crystal, symmetry, system, method, surface energy [J/m2]
β-SrSi₂, I4₁/amd, "(1 0 0)-oriented surface, film 4.4 angstroms in thickness", PET-OMat-S (machine-learned potential), 0.76